Simulation summary

At the DFT-HSE06 level, a (001)-oriented surface of In2Te in C2/m (6.2 Å thick film) (remark: doubtful: it includes the strain energy of another functional's geometry) shows a specific surface energy of 0.09 J/m2.
At the DFT-PBEsol level, BeHg3S3Te in R3m shows a compression modulus of 57 GPa.
At the MS-PBEl level, a zirconium dopant on an aluminum site (Zr_Al) (site 1 of 2) in D022 Al3V (1-in-27 replacement) (remark: doubtful: it includes the strain energy of another functional's geometry) shows a substitution energy of 0.54 eV.
At the PBEsol+DMFT level, CGaMnTi in P6_3mc shows a largest local d moment surviving at long times in the paramagnet of 0.591 μ_B and a largest instantaneous d-shell magnetic moment of 2.026 μ_B.
According to DFT-PBEsol, Nb7Fe6 in R-3m has a net magnetic moment μ of 0.46 μB/atom.
At the BEEF-vdW level, a (110)-oriented surface of MnTa3 in P4/mmm (4.4 Å thick film) (remark: doubtful: it includes the strain energy of another functional's geometry) shows a specific surface energy of 2.74 J/m2.
According to HSE12, a (100) surface slab of GeRu2Ta (about 8 Å thick, orientation given in the ordered crystal's axes, with iron in place of the outermost ruthenium) (remark: doubtful) has an E_vac − EF of 4.32 eV.
At the DFT-r2SCAN level, a phosphorus dopant on a sulfur site (P_S) (4-fold site) in LaNiS3Sc in P2_1/m (1-in-12 replacement) shows a substitution energy of 0.92 eV.
According to r2SCAN+SOC, an antimony dopant on a germanium site (Sb_Ge) (site 4 of 4) in Ge7Sn5 in P-4m2 (1-in-14 replacement) has a N(E) within ~0.4 eV of EF of 0.212 states/eV per atom.
According to SOGGA, B4Co9P2Pd in Cmme (intermediate defect pair) has a N(E) within ~0.4 eV of EF of 0.993 states/eV per atom, a spin polarization around the Fermi energy of -16.07 %, a net spin magnetisation per cell of 5.057 μ_B and a max. atomic spin moment ms of 0.507 μ_B.
According to PET-MAD-S 1.6 (machine-learned potential), a neutral Pt vacancy (site 3 of 4) in Ta2Pt9Ag in P4/mmm (24-atom cell, from the pure elements) has an energy of formation of 2.08 eV.
According to optB86b-vdW, the (100) surface of CaBiO2I in I4mm (9.9 Å film) has a computed VBM–CBM gap of 0.54 eV.